{"formula": "hexagonal GaN", "case": "manganese-vacancy pair (Mn_Ga–V_N), charge 0, spin 5/2, about Cs symmetry, nucleus: Ga with 4 N at 1.94 to 1.97 Å, 5.13 Å from the atom with the most spin", "xc": "HSE06 hybrid DFT", "remark": "the isotropic part lacks core polarization", "⁶⁹Ga A-tensor eigenvalue of least magnitude [MHz]": 3.83, "⁶⁹Ga principal hyperfine coupling constant (second largest in magnitude) [MHz]": 3.84, "largest-magnitude principal value of the ⁶⁹Ga hyperfine tensor [MHz]": 5.41}
{"formula": "tetragonal rutile SnO₂", "case": "indium-nitrogen pair (In_Sn–N_O), charge +4, C1 symmetry, local vibrational mode: the 2nd highest of 4, mainly a stretch of O-N", "xc": "PBEsol at r2SCAN's lattice", "remark": "its lab check passed, but had no case like this", "harmonic wavenumber ν̃ [cm^-1]": 1152}